DFT results

ZnNiGeO4 (P4122), at 300 K / r2SCAN+U / lattice thermal conductivity: 21 W/(m K) / isotopically pure lattice thermal conductivity: 22 W/(m K) / lattice thermal conductivity in 100 nm grains: 8.6 W/(m K) / lattice thermal diffusivity: 7.0 mm²/s / isochoric heat capacity: 3.01 MJ/(m³ K) / heat capacity weighted anharmonic linewidth percent of frequency: 1.1
NaBeAs (P6<sub>3</sub>/mmc), temp. 600 K / r²SCAN / lattice thermal conductivity (a): 5.5 W/(m K) / lattice thermal conductivity (b): 5.5 W/(m K) / lattice thermal conductivity (c): 1.3 W/(m K)
Ba<sub>2</sub>MgP<sub>2</sub> (Cmc2<sub>1</sub>), temp. 600 K / r2SCAN+rVV10 / lattice thermal conductivity: 1.4 W/(m K) / isotopically pure lattice thermal conductivity: 1.4 W/(m K) / lattice thermal conductivity in 100 nm grains: 1.1 W/(m K) / lattice thermal diffusivity: 1.0 mm²/s / isochoric heat capacity: 1.35 MJ/(m³ K) / heat capacity weighted anharmonic linewidth percent of frequency: 3.9
Y<sub>2</sub>ZnS<sub>4</sub> (Pnma), temp. 600 K / r²SCAN / lattice thermal conductivity (a): 1.8 W/(m K) / lattice thermal conductivity (b): 2.5 W/(m K) / lattice thermal conductivity (c): 2.4 W/(m K)
CrGeVO<sub>6</sub> (P4<sub>2</sub>nm), temp. 300 K / r2SCAN+U / lattice thermal conductivity: 10 W/(m K) / isotopically pure lattice thermal conductivity: 10 W/(m K) / lattice thermal conductivity in 100 nm grains: 7.1 W/(m K) / lattice thermal diffusivity: 3.3 mm²/s / isochoric heat capacity: 3.04 MJ/(m³ K) / heat capacity weighted anharmonic linewidth percent of frequency: 2.0
MgB4 (Pnma), at 300 K / r²SCAN / lattice thermal conductivity (a): 12 W/(m K) / lattice thermal conductivity (b): 17 W/(m K) / lattice thermal conductivity (c): 12 W/(m K)
apatite-type Ba<sub>2</sub>La<sub>3</sub>Si<sub>3</sub>O<sub>12</sub>F, temp. 300 K / r²SCAN / lattice thermal conductivity: 2.6 W/(m K) / isotopically pure lattice thermal conductivity: 2.6 W/(m K) / lattice thermal conductivity in 100 nm grains: 1.8 W/(m K) / lattice thermal diffusivity: 1.3 mm²/s / isochoric heat capacity: 2.06 MJ/(m³ K) / heat capacity weighted anharmonic linewidth percent of frequency: 2.5
ZnGaSnSb<sub>3</sub> (Imm2), temp. 300 K / r2SCAN+rVV10 / lattice thermal conductivity: 12 W/(m K) / isotopically pure lattice thermal conductivity: 13 W/(m K) / lattice thermal conductivity in 100 nm grains: 5.4 W/(m K) / lattice thermal diffusivity: 9.5 mm²/s / isochoric heat capacity: 1.31 MJ/(m³ K) / heat capacity weighted anharmonic linewidth percent of frequency: 0.75
CuRhO<sub>2</sub> (P6<sub>3</sub>/mmc), temp. 600 K / r²SCAN / lattice thermal conductivity: 34 W/(m K) / isotopically pure lattice thermal conductivity: 34 W/(m K) / lattice thermal conductivity in 100 nm grains: 20 W/(m K) / lattice thermal diffusivity: 10 mm²/s / isochoric heat capacity: 3.26 MJ/(m³ K) / heat capacity weighted anharmonic linewidth percent of frequency: 1.0
SrBiFeTiO<sub>6</sub> (R3), temp. 300 K / r2SCAN+U / lattice thermal conductivity (a): 2.8 W/(m K) / lattice thermal conductivity (b): 2.8 W/(m K) / lattice thermal conductivity (c): 2.9 W/(m K)
MnScInS<sub>4</sub> (Imma), temp. 300 K / r²SCAN / lattice thermal conductivity (a): 5.2 W/(m K) / lattice thermal conductivity (b): 5.8 W/(m K) / lattice thermal conductivity (c): 5.0 W/(m K)
ThTe<sub>2</sub>I<sub>2</sub> (C2/m), temp. 300 K / r2SCAN+rVV10 / lattice thermal conductivity: 0.82 W/(m K) / isotopically pure lattice thermal conductivity: 0.83 W/(m K) / lattice thermal conductivity in 100 nm grains: 0.59 W/(m K) / lattice thermal diffusivity: 0.81 mm²/s / isochoric heat capacity: 1.01 MJ/(m³ K) / heat capacity weighted anharmonic linewidth percent of frequency: 2.2
Mg<sub>2</sub>CrV<sub>3</sub>O<sub>8</sub> (R-3), temp. 300 K / r2SCAN+U / lattice thermal conductivity (a): 32 W/(m K) / lattice thermal conductivity (b): 32 W/(m K) / lattice thermal conductivity (c): 34 W/(m K)
YPSe2S2 (P-1), at 300 K / r2SCAN+rVV10 / lattice thermal conductivity: 2.0 W/(m K) / isotopically pure lattice thermal conductivity: 2.0 W/(m K) / lattice thermal conductivity in 100 nm grains: 1.4 W/(m K) / lattice thermal diffusivity: 1.4 mm²/s / isochoric heat capacity: 1.43 MJ/(m³ K) / heat capacity weighted anharmonic linewidth percent of frequency: 1.9
KH<sub>2</sub>PO<sub>3</sub>S (Cm), temp. 300 K / r²SCAN / lattice thermal conductivity: 1.4 W/(m K) / isotopically pure lattice thermal conductivity: 1.4 W/(m K) / lattice thermal conductivity in 100 nm grains: 1.2 W/(m K) / lattice thermal diffusivity: 0.80 mm²/s / isochoric heat capacity: 1.70 MJ/(m³ K) / heat capacity weighted anharmonic linewidth percent of frequency: 5.1
Al<sub>2</sub>TeS<sub>4</sub> (I4/m), temp. 300 K / r²SCAN / lattice thermal conductivity: 6.6 W/(m K) / isotopically pure lattice thermal conductivity: 6.7 W/(m K) / lattice thermal conductivity in 100 nm grains: 3.9 W/(m K) / lattice thermal diffusivity: 4.4 mm²/s / isochoric heat capacity: 1.50 MJ/(m³ K) / heat capacity weighted anharmonic linewidth percent of frequency: 1.8
NaCu<sub>3</sub>F<sub>7</sub> (C2/c), temp. 300 K / r²SCAN / lattice thermal conductivity: 1.6 W/(m K) / isotopically pure lattice thermal conductivity: 1.6 W/(m K) / lattice thermal conductivity in 100 nm grains: 1.5 W/(m K) / lattice thermal diffusivity: 0.53 mm²/s / isochoric heat capacity: 3.00 MJ/(m³ K) / heat capacity weighted anharmonic linewidth percent of frequency: 7.5
wurtzite-stannite Cu<sub>2</sub>CdSiS<sub>4</sub>, temp. 300 K / r²SCAN / lattice thermal conductivity (a): 4.2 W/(m K) / lattice thermal conductivity (b): 3.2 W/(m K) / lattice thermal conductivity (c): 4.2 W/(m K)
La2MgSnO6 (P21/c), at 600 K / r²SCAN / lattice thermal conductivity (a): 2.6 W/(m K) / lattice thermal conductivity (b): 2.3 W/(m K) / lattice thermal conductivity (c): 2.6 W/(m K)
neodymium disulfide (NdS<sub>2</sub>) (P2<sub>1</sub>/c), temp. 300 K / r²SCAN / lattice thermal conductivity (a): 2.9 W/(m K) / lattice thermal conductivity (b): 3.2 W/(m K) / lattice thermal conductivity (c): 3.1 W/(m K)
Sr2InF7 (P21/c), at 300 K / r²SCAN / lattice thermal conductivity: 1.7 W/(m K) / isotopically pure lattice thermal conductivity: 1.7 W/(m K) / lattice thermal conductivity in 100 nm grains: 1.5 W/(m K) / lattice thermal diffusivity: 0.64 mm²/s / isochoric heat capacity: 2.62 MJ/(m³ K) / heat capacity weighted anharmonic linewidth percent of frequency: 4.8
LaMnO<sub>4</sub> (I4<sub>1</sub>/amd), temp. 300 K / r2SCAN+U / lattice thermal conductivity: 8.0 W/(m K) / isotopically pure lattice thermal conductivity: 8.0 W/(m K) / lattice thermal conductivity in 100 nm grains: 5.5 W/(m K) / lattice thermal diffusivity: 3.8 mm²/s / isochoric heat capacity: 2.14 MJ/(m³ K) / heat capacity weighted anharmonic linewidth percent of frequency: 1.8
Ba2AgAs (Fm-3m), at 300 K / r2SCAN+rVV10 / lattice thermal conductivity: 1.1 W/(m K) / isotopically pure lattice thermal conductivity: 1.1 W/(m K) / lattice thermal conductivity in 100 nm grains: 0.91 W/(m K) / lattice thermal diffusivity: 0.83 mm²/s / isochoric heat capacity: 1.29 MJ/(m³ K) / heat capacity weighted anharmonic linewidth percent of frequency: 3.2
LaAlTeO6 (P-31c), at 600 K / r²SCAN / lattice thermal conductivity (a): 4.3 W/(m K) / lattice thermal conductivity (b): 4.3 W/(m K) / lattice thermal conductivity (c): 3.2 W/(m K)
gallium monosulfide (GaS) (P-6m2), temp. 600 K / r2SCAN+rVV10 / lattice thermal conductivity (a): 18 W/(m K) / lattice thermal conductivity (b): 18 W/(m K) / lattice thermal conductivity (c): 1.1 W/(m K)
Co(VO)<sub>2</sub>(PO<sub>4</sub>)<sub>2</sub> (P2<sub>1</sub>/c), temp. 300 K / r2SCAN+U / lattice thermal conductivity (a): 4.9 W/(m K) / lattice thermal conductivity (b): 4.7 W/(m K) / lattice thermal conductivity (c): 3.6 W/(m K)
SnGeSe<sub>4</sub> (P-42c), temp. 300 K / r2SCAN+rVV10 / lattice thermal conductivity: 1.6 W/(m K) / isotopically pure lattice thermal conductivity: 1.6 W/(m K) / lattice thermal conductivity in 100 nm grains: 1.3 W/(m K) / lattice thermal diffusivity: 1.2 mm²/s / isochoric heat capacity: 1.38 MJ/(m³ K) / heat capacity weighted anharmonic linewidth percent of frequency: 1.3
BaSr<sub>3</sub>F<sub>8</sub> (Pm-3m), temp. 300 K / r²SCAN / lattice thermal conductivity: 5.6 W/(m K) / isotopically pure lattice thermal conductivity: 5.6 W/(m K) / lattice thermal conductivity in 100 nm grains: 3.8 W/(m K) / lattice thermal diffusivity: 2.5 mm²/s / isochoric heat capacity: 2.22 MJ/(m³ K) / heat capacity weighted anharmonic linewidth percent of frequency: 2.7
BaCu<sub>2</sub>Si<sub>2</sub>O<sub>7</sub> (Pnma), temp. 600 K / r²SCAN / lattice thermal conductivity (a): 1.5 W/(m K) / lattice thermal conductivity (b): 2.2 W/(m K) / lattice thermal conductivity (c): 2.3 W/(m K)
Ba<sub>2</sub>Zn<sub>2</sub>SbAsF<sub>2</sub> (P4mm), temp. 300 K / r²SCAN (remark: These force constants put the top of the spectrum at 286 cm⁻¹, where frozen waves give 309, so the fit is doubtful) / lattice thermal conductivity (a): 3.4 W/(m K) / lattice thermal conductivity (b): 3.4 W/(m K) / lattice thermal conductivity (c): 2.2 W/(m K)
ZnAs2 (P21/c), at 300 K / r²SCAN / lattice thermal conductivity: 10 W/(m K) / isotopically pure lattice thermal conductivity: 11 W/(m K) / lattice thermal conductivity in 100 nm grains: 4.2 W/(m K) / lattice thermal diffusivity: 6.2 mm²/s / isochoric heat capacity: 1.67 MJ/(m³ K) / heat capacity weighted anharmonic linewidth percent of frequency: 1.0
La<sub>6</sub>UO<sub>12</sub> (R-3), temp. 300 K / r²SCAN / lattice thermal conductivity (a): 4.2 W/(m K) / lattice thermal conductivity (b): 4.2 W/(m K) / lattice thermal conductivity (c): 5.0 W/(m K)